Within DD-RSH-CAM, substitutional Ru on the C site (Ru_C) in 4H-SiC (site 2a: 0 0 0.19) is found to have an ε(−2/−1) − E_v of 3.10 eV and an E_c − ε(−2/−1) of 0.26 eV.
Within r2SCAN, the Co_Ru + Ru_Co antisite pair in Co2RuGa3 (No. 123) (charge: 0) is found to have a close anti-site pair energy of -0.07 eV.
Within r²SCAN with HSE06 band edges, Cu on La's site in La3CuSiS7 (P63) (in the growth that favours it most) (remark: further charges may be stable) is found to have a formation energy (E_F = E_g/2) of 1.41 eV.
the (001) Rb2WBr6 surface (No. 12) (RbBr3 termination above W) was studied in r²SCAN+U+rVV10, where its specific surface energy equals 0.16 J/m².
Within r2SCAN, the (001) LaCuMgS3 surface (No. 11) (S termination above MgS, from the bulk band edges) is found to have an electron affinity (EA) of 3.98 eV.
The (110) surface of beta-B2O3 (Cmc21) (ending in BO over O) was studied in r2SCAN, where its specific surface energy equals 0.63 J/m². In the lab, B2O3 (phase not stated) shows a mean surface energy of 0.096 J/m² (solid).
Within r2SCAN, the (100) Pd3Ga7 surface (No. 229) (2 Ga (out of PdGa4) termination above 2 Ga and, on the other side, PdGa2 (out of PdGa4) termination above Pd4Ga4) is found to have an average surface formation energy of 1.24 J/m² and an average tensile surface stress (τ_11 + τ_22)/2 of 0.5 N/m.
The Nd vacancy (V_Nd) in NdBi2O4I (No. 123) was studied in r²SCAN with HSE06 band edges, where its zero-phonon line for electron capture in charge state -2 equals 1.46 eV, its reorganisation energy λ for electron capture by a centre of charge -2 equals 0.98 eV, its mean energy of the phonons coupled to electron capture by a center of charge -2 equals 35 meV, its Huang–Rhys factor (lower bound) for electron capture in the -2 charge state equals 27.8 and its configuration-coordinate crossing-point barrier for electron capture by the -2 charge state equals 0.06 eV.